DFT results

Task: estimate the r2SCAN+rVV10 result for ZB Al$_{0.67}$Sc$_{0.33}$N:Zn,O (8.33% of cations replaced by Zn, 8.33% of anions by O) (stress-free, one quasi-random Al28Sc16Zn4N44O4 cell).
Answer: effective CN of N 3.8, d$_{mean}$(N), bond length 1.950 Å, effective CN of O 3.6 and d$_{mean}$(O), bond length 2.010 Å

Q: What does r2SCAN+rVV10 give for sphalerite-type GaN with Li and Nb occupying 16.7% and 16.7% of the cation sublattice, respectively (stress-free, one quasi-random Ga32Li8Nb8N48 cell)?
A: The effective CN of N is 3.8 and the d$_{mean}$(N), bond length is 1.960 Å.

Task: estimate the r2SCAN+rVV10 result for zinc blende GaN with Sr on 8.33% of the cation sites and Ge on 8.33% of the cation sites (stress-free, one quasi-random Ga40Sr4Ge4N48 cell).
Answer: effective CN of N 3.7 and d$_{mean}$(N), bond length 1.948 Å

Q: What does r2SCAN+rVV10 give for rock salt GaN with Sr on 4.17% of the cation sites and Zr on 4.17% of the cation sites (stress-free, one quasi-random Ga44Sr2Zr2N48 cell)?
A: The effective CN of N is 5.7 and the d$_{mean}$(N), bond length is 2.120 Å.

Task: estimate the r2SCAN+rVV10 result for sphalerite-type AlN with Sr and Ge occupying 25% and 25% of the cation sublattice, respectively (stress-free, one quasi-random Al24Sr12Ge12N48 cell).
Answer: effective CN of N 3.0 and d$_{mean}$(N), bond length 1.906 Å

Task: estimate the r2SCAN+rVV10 result for In-Gd co-doped wurtzite AlN with 8.33% In and 8.33% Gd on the cation sites (stress-free, one quasi-random Al40In4Gd4N48 cell).
Answer: effective CN of N 3.7 and d$_{mean}$(N), bond length 1.921 Å

Task: estimate the r2SCAN+rVV10 result for layered hexagonal (held flat) AlN with B on 8.33% of the cation sites and Y on 8.33% of the cation sites (stress-free, one quasi-random Al40B4Y4N48 cell).
Answer: effective CN of N 3.5 and d$_{mean}$(N), bond length 1.863 Å

Task: estimate the r2SCAN+rVV10 result for (Zn, Ti) co-doped layered hexagonal AlN with 8.33% Zn and 8.33% Ti on the cation sites, layers held flat (clamped to the wurtzite phase's (0001) plane at +2% biaxial strain, one quasi-random Al40Zn4Ti4N48 cell).
Answer: effective CN of N 3.9 and d$_{mean}$(N), bond length 1.889 Å